{"formula": "Sr2MnO3", "sg": "Immm", "case": "-1% uniaxial strain along [010]", "xc": "PBEsol+SOC", "magnetic moment [μB per atom]": 0.56}
{"formula": "Sc2TiGeC", "sg": "#123", "xc": "r2SCAN meta-GGA", "remark": "without LO-TO splitting", "highest Γ-point phonon frequency [cm^-1]": 611}
{"formula": "VPd2", "sg": "#71", "case": "-0.8% axial strain in the [001] direction", "xc": "PET-MAD-S 1.6 (machine-learned potential)", "lowest optical-branch frequency at the BZ center (negative for an imaginary mode) [cm^-1]": 134.6}
{"formula": "ordered Cd0.5Zn0.5S", "sg": "#31", "xc": "HSE06 hybrid DFT", "calculated min. direct gap [eV]": 2.540}
{"formula": "Ga2CS", "sg": "#122", "case": "-3.6% biaxial strain in (100), no Poisson relaxation", "xc": "PET-OMAD-S (machine-learned potential)", "strain energy E_s [meV per atom]": 34.31, "average of the two in-plane principal stresses (tension taken as positive) [GPa]": -10.55}
{"formula": "Rb2LiIrI6", "sg": "#164", "xc": "GGA-PBEsol", "hole conductivity effective mass (directional harmonic mean) [m_e]": 1.850, "G_Hill [GPa]": 3.05, "modulus of elasticity (Hill average) [GPa]": 8.25, "C11 [GPa]": 22.59, "C12 [GPa]": 7.62, "C13 [GPa]": 2.55}
{"formula": "ZrRuPdGa", "sg": "I-4m2", "xc": "r2SCAN meta-GGA", "volume [Å^3/atom]": 15.8}
{"formula": "ScInN2", "sg": "P4/nmm", "xc": "GGA-PBEsol", "lowest optical-branch frequency at the BZ center (negative for an imaginary mode) [cm^-1]": 114.8}